First-principles data

Crystal & Case & Theory & Remark & Result \\
\hline
B in place of one Ni atom 1.4 Å below the Al-terminated NiAl(100) surface & B relaxes off the site & rev-vdW-DF2 & this method missed its lab check on pure metals & segregation energy (from the like site 4.3 Å deep, negative if this site is favored) -1.71 eV \\
phosphorus vacancy in the vicinity of the interface between a pseudomorphic In$_{0.5}$Ga$_{0.5}$As layer and InP(001) & 8.2 Å into the InP from interface 1, site bonded to 4 In & HISS & one site in one model; one charge is only metastable; the same calculation in HSE06 missed its lab check & transition level above valence band of In0.5Ga0.5As (+1/0) 0.90 eV \\
wurtzite AlN with Mg on 8.33% of the cation sites and Hf on 8.33% of the cation sites & (0001) film at -3% biaxial strain, one quasi-random Al40Mg4Hf4N48 cell, uniform polarization reversal through the layered hexagonal structure & PBEsol & not checked against measurements & switching barrier 525.3 meV per formula unit; energy of the reversed state relative to the start, with the dopants left in place 6.6 meV per formula unit; spontaneous polarization (half the charge switched along c) 140.1 μC/cm² \\
elementary step HCOOH* + Cl* ⟶ HCOO* + HCl* on Cl-precovered Mo(321) at 7.2 Cl per nm² & periodic surface cell of 1.11 square nanometres & harmonic transition-state theory on r2SCAN+rVV10//rev-vdW-DF2 & the same calculation in rev-vdW-DF2 missed its lab check on clean surfaces' barriers; the barrier may be too high, as the path starts above the reactants' lowest state; the layer rearranges into a higher form than its reference, and a lower one may exist & log10 of the backward rate constant in s⁻¹ (300 °C, per site at unit coverages) 6.8 \\
layered hexagonal phase of AlN containing calcium at 4.17% and tin at 4.17% of the cation sites, constrained to stay flat & fully relaxed Al$_{44}$Ca$_{2}$Sn$_{2}$N$_{48}$ supercell, one special quasi-random structure & PBEsol & not checked against measurements & lattice constant a 3.344 Å; lattice constant c 4.218 Å \\
O vacancy near the interface of amorphous Al$_{2}$O$_{3}$ on cubic bixbyite In$_{2}$O$_{3}$(001) & z = 5.1 Å into a-Al$_{2}$O$_{3}$ (z = 0 at interface 2), bonding neighbors: 3 Al & HSE06 & one site in one model; this method missed its lab check & isotropic Al-27 hyperfine coupling of the atom with the most spin (charge state +1) 628.8 MHz \\
tetragonal rutile tin dioxide & diffusion of interstitial Pt, path: the lowest for long-range travel along one line, charge +2 & PBEsol & not checked against measurements & lowest principal value of the saddle's elastic dipole less the ground state's orientation average (positive if it expands the crystal) -3.2 eV; middle principal value of the saddle's elastic dipole less the ground state's orientation average (positive if it expands the crystal) -0.4 eV; highest principal value of the saddle's elastic dipole less the ground state's orientation average (positive if it expands the crystal) -0.4 eV \\
the transition state of the gas-phase protolysis RuF5 + HCl → RuClF4 + HF & quartet path & ωB97X-D3(BJ) & - & magnitude of the imaginary frequency 771 cm-1; total Hirshfeld charge on the first reactant's atoms -0.12 e; net spin population on the first reactant's atoms 2.98 \\
S_ad on free-standing ML InSe & - & r2SCAN+rVV10 & the same atoms are lower as another defect; such values missed their lab check & transition level above valence band (+1/0) -0.20 eV; transition level below conduction band (+1/0) 2.27 eV; transition level relative to the vacuum level (+1/0) -6.46 eV; transition level above valence band (0/-1) 2.43 eV; transition level below conduction band (0/-1) -0.35 eV; transition level relative to the vacuum level (0/-1) -3.84 eV \\
the reaction Ru(cymene)(chd)* → Ru(cymene)* + chd* on Ru(10-15) precovered with 11.8 H per nm² & 1.69 nm² cell, chd: 1,3-cyclohexadiene, cymene: p-cymene & r2SCAN+rVV10//rev-vdW-DF2 & the same calculation in rev-vdW-DF2 missed its lab check on clean surfaces' barriers; the barrier may be far too high, as the path may not begin at the reactant's lowest pose & energy of the transition state relative to the gas-phase reactant -3.89 eV; energy of the transition state less that on the clean surface, both relative to the gas 1.97 eV \\
adsorbed O$_{3}$ on Me-amd-precovered (2.5 nm⁻²) Ir(111) & 1.61 nm² cell, Me-amd: N,N'-dimethylacetamidinate & rev-vdW-DF2 & this method missed its lab check on clean surfaces; includes a transfer of charge that depends on the cell, and is probably overstated; an adsorbed state may be short-lived; only a state on top of the layer, and a chemisorbed one may have been missed; it may split as it lands & adsorption energy (negative if bound) -1.20 eV \\
Ti diffusion along the Σ3 (111)[1-10] symmetric tilt grain boundary in fcc Al & - & r²SCAN & this method missed its lab check & segregation energy from its most stable site in bulk Al (negative if bound) -0.01 eV \\
transition state of the gas-phase abstraction WH2Cp2 + O → WHCp2 + OH & triplet pathway & ωB97X-D3(BJ) & - & W-H distance (breaking bond) 1.72 Å; W-H Mayer bond order (breaking bond) 0.65; O-H distance (forming bond) 1.48 Å; O-H Mayer bond order (forming bond) 0.28 \\
B3-type GaN with cation-site occupancies of 8.33% Ca and 8.33% Sn & fully relaxed Ga$_{40}$Ca$_{4}$Sn$_{4}$N$_{48}$ supercell, one special quasi-random structure & r²SCAN & not checked against measurements & energy relative to the wurtzite phase 15.5 meV per formula unit \\
TaN(001)/a-SiO$_{2}$/TaN(001) (+4.0 O/nm²) & added N atom (bonded to 1 Si at 1.69 Å and 1 Ta at 1.78 Å with an angle of 129°; 2.0 Å into the amorphous SiO2 from the electrode's outer plane) at interstitial N (2.0 Å into the amorphous SiO2 from the electrode's outer plane) in a stack & r2SCAN ΔSCF & atoms' shifts narrowly missed their lab check; one small model of the interface; atoms move off their sites & core-level N 1s binding energy (from the Fermi level, calibrated to one measured line) 395.94 eV; core-level N 1s binding-energy shift (relative to the mean line inside the electrode without the defect) -2.10 eV \\
B diffusion along the Σ3 (112)[1-10] symmetric tilt grain boundary in bcc W & - & r²SCAN & this method missed its lab check & energy of the substitutional B above the most stable state of B there 1.55 eV \\